According to the Bethe-Salpeter equation (on r2SCAN's bands), tetragonal ordered Ba₀.₅Ca₀.₅O in P4/mmm, No. 123 has a binding energy of the lowest singlet exciton by the Bethe-Salpeter equation of 0.429 eV and a height of the lowest singlet exciton above the lowest triplet of 30.7 meV.
According to r2SCAN+rVV10, rhombohedral Na₂BiCuBr₆ (sodium bismuth copper bromide) in R3, No. 146 (remark: without LO-TO splitting) has a highest zone-center phonon frequency of 193 cm⁻¹.
According to the Bethe-Salpeter equation (on r2SCAN's bands), tetragonal titanium oxyfluoride (TiOF₂) in P4mm, No. 99 has a binding energy of the lowest singlet exciton by the Bethe-Salpeter equation of 2.536 eV, a height of the first bright exciton above the lowest singlet of 1139 meV, a total oscillator strength of the first bright exciton of 0.18 per nm³ and a height of the lowest singlet exciton above the lowest triplet of 326.6 meV.
At the r2SCAN meta-GGA level, cubic lithium zinc phosphide (LiZnP) in F-43m, No. 216 shows an electronic permittivity by r2SCAN of 8.77.
At the r2SCAN, averaged at 300 K level, tetragonal PbLi₂GeS₄ in I-42m, No. 121 shows a mean hole mass of 0.63 mₑ.
At the HSE06 hybrid DFT level, α-formamidinium tin iodide in Amm2, No. 38 shows a calculated band gap of 1.24 eV.
At the r2SCAN+rVV10, averaged at 300 K level, rhombohedral Lu-Cr-Ga-Al compound Lu₂Cr₄GaAl in R-3m, No. 166 shows a mean hole mass of 0.77 mₑ.
According to r2SCAN meta-GGA, cubic barium fluoride has an electronic permittivity of 2.28. Experiment gives it an electronic permittivity of 2.15 (fluorite, 298 K).